Computed values

TaAu5 (space group P4/mmm) (+1.5% [100] uniaxial strain, lateral dimensions fixed) was studied in OFR2, where its calculated band gap equals 0.00 eV. B4NP2Sb (space group Pm) was studied in optPBE-vdW, where its density of states within about 0.2 eV of the Fermi level equals 0.062 states/eV per atom.